With r²SCAN+rVV10, we obtain for orthorhombic BiSF (Pnma) a formation energy of -1.37 eV atom⁻¹.

With r²SCAN, we obtain for monoclinic neodymium orthotantalate (P21) (remark: without LO-TO splitting) a top zone-centre optical mode of 885 cm-1.

Calculations on monoclinic Ga2TeSe2 (Cc) with r²SCAN yield a formation energy of -0.59 eV atom⁻¹.

Calculations on Heusler Ru2MnGa (Fm-3m) with r²SCAN yield a calculated band gap E_g of 0.00 eV.

With HSE06, we obtain for orthorhombic CuHgSeCl (Pbam) a calculated E_g^dir of 1.84 eV.

Calculations on ZnGaTeCl3 (C2/m) with optB86b-vdW yield a mean atomic volume of 28.0 Å³/atom.

With r²SCAN, we obtain for orthorhombic sodium lutetium tetrafluoride (Cmc21) a formation energy of -3.83 eV atom⁻¹.

With PBE, we obtain for tetragonal LuMg2Zn4 (I4/mmm) a net magnetic moment μ of 0.00 μ_B/atom.